Computed values

DFT (PBEsol) run on VCr3B3C (Amm2), -0.8% biaxial strain in the (001) plane finished: d_max from V to its first coordination shell = 2.289 Å, lattice strain perpendicular to the (001) planes = 0.512 %
DFT (PBEsol) run on VCoO4 (#65) finished: d_max from V to its first coordination shell = 1.879 Å
DFT (r2SCAN) run on V2GeO4F2 (Pnma) finished: d_max from V to its first coordination shell = 2.016 Å
DFT (PBEsol) run on NbVO4 (#65), +1.5% biaxial strain in the (001) plane finished: d_max from V to its first coordination shell = 1.997 Å, lattice strain perpendicular to the (001) planes = -1.312 %
DFT (PBEsol) run on WV2CN2 (#38) finished: d_max from V to its first coordination shell = 2.103 Å
PBE+D3(BJ) run on MoWV2S8 (#25), -0.8% biaxial strain in the (010) plane finished: d_max from V to its first coordination shell = 2.357 Å
DFT (r2SCAN) run on VTaO5 (#11), at 1.5 GPa finished: d_max from V to its first coordination shell = 1.989 Å, relative change in volume ΔV/V0 = -0.905 %
DFT (PBE) run on Ta3VO10 (Pm), -1% biaxial strain in the (001) plane finished: d_max from V to its first coordination shell = 1.758 Å, lattice strain perpendicular to the (001) planes = 0.865 %
DFT (PBE) run on Co2VTiSi2 (#31), +0.75% biaxial strain in the (001) plane finished: d_max from V to its first coordination shell = 2.865 Å, lattice strain perpendicular to the (001) planes = -0.568 %
DFT (PBEsol) run on VTi5O10 (#38) finished: d_max from V to its first coordination shell = 2.137 Å
PBE+D3(BJ) run on Mo3VS8 (Pmm2) finished: d_max from V to its first coordination shell = 2.353 Å
DFT (PBEsol) run on beta-VLi3O4, at 6 GPa finished: d_max from V to its first coordination shell = 1.711 Å, relative change in volume ΔV/V0 = -7.354 %
DFT (r2SCAN) run on MoVTaO8 (#8), -2% uniaxial strain along [001] finished: d_max from V to its first coordination shell = 1.696 Å, mean transverse normal strain = 0.475 %
DFT (PBEsol) run on CdV2Sc2Mg (#65), +1.6% biaxial strain in the (001) plane finished: d_max from V to its first coordination shell = 2.872 Å, lattice strain perpendicular to the (001) planes = -1.939 %
DFT (PBEsol) run on MoVGe4 (#11), -2% uniaxial strain along [100] finished: d_max from V to its first coordination shell = 2.871 Å, mean transverse normal strain = 0.560 %
DFT (PBEsol) run on V2NbSi6 (#21), at 2 GPa finished: d_max from V to its first coordination shell = 2.711 Å, relative change in volume ΔV/V0 = -1.061 %
DFT (r2SCAN) run on V2HgP4O14 (#2), -1% biaxial strain in the (010) plane finished: d_max from V to its first coordination shell = 2.079 Å
DFT (PBE) run on VWSi2 (#25) finished: d_max from V to its first coordination shell = 2.511 Å
DFT (PBE) run on WTiV2O8 (P2/m), at 2 GPa finished: d_max from V to its first coordination shell = 2.024 Å, relative change in volume ΔV/V0 = -0.880 %
DFT (PBEsol) run on VAgK2Se4 (#70) finished: d_max from V to its first coordination shell = 2.303 Å
DFT (PBEsol) run on VGaY2O7 (#8), -2.25% uniaxial strain along [010] finished: d_max from V to its first coordination shell = 1.741 Å, mean transverse normal strain = 0.807 %
DFT (PBEsol) run on VTi3O8 (#8), +2% biaxial strain in the (001) plane finished: d_max from V to its first coordination shell = 2.117 Å, lattice strain perpendicular to the (001) planes = -1.482 %
rev-vdW-DF2 run on V2PbO6 (#12), +1% biaxial strain in the (001) plane finished: d_max from V to its first coordination shell = 1.694 Å, lattice strain perpendicular to the (001) planes = -0.258 %
DFT (PBE) run on V2PtP2Br2 (#12), +1% uniaxial strain along [100] finished: d_max from V to its first coordination shell = 2.376 Å, mean transverse normal strain = -0.364 %
DFT (r2SCAN) run on V2NbTaO10 (#6) finished: d_max from V to its first coordination shell = 2.065 Å
DFT (PBEsol) run on SnV2Ge (#47), at 4 GPa finished: d_max from V to its first coordination shell = 3.009 Å, relative change in volume ΔV/V0 = -2.684 %
DFT (PBEsol) run on V2WNbO8 (#35), -2.4% biaxial strain in the (100) plane finished: d_max from V to its first coordination shell = 2.014 Å, lattice strain perpendicular to the (100) planes = 1.125 %
DFT-LDA run on VTiPb2S6 (#25), -0.8% biaxial strain in the (001) plane finished: d_max from V to its first coordination shell = 2.058 Å, lattice strain perpendicular to the (001) planes = 2.706 %
DFT (PBE) run on VNb3O8 (#10), -1.5% biaxial strain in the (001) plane finished: d_max from V to its first coordination shell = 2.005 Å, lattice strain perpendicular to the (001) planes = 1.770 %
PBE+D3(BJ) run on NbW2VS8 (#25), +0.75% biaxial strain in the (010) plane finished: d_max from V to its first coordination shell = 2.388 Å, lattice strain perpendicular to the (010) planes = -0.198 %
DFT-LDA run on W3V2Ta (#65) finished: d_max from V to its first coordination shell = 3.101 Å
DFT (PBEsol) run on V2CuO6 (#2), -1.5% biaxial strain in the (010) plane finished: d_max from V to its first coordination shell = 2.011 Å